(110) facet of α-PdCl<sub>2</sub>, reaction Pd(CO)2* + 2 Cl* → Pd vacancy + PdCl2(CO)2(g) at a top Pd atom (originally bonded to 4 Cl), 1.55 nm² cell; RPBE//r2SCAN+rVV10 (remark: not checked against measurements; a state may be metastable); ΔE<sub>des</sub> of the etch product 0.08 eV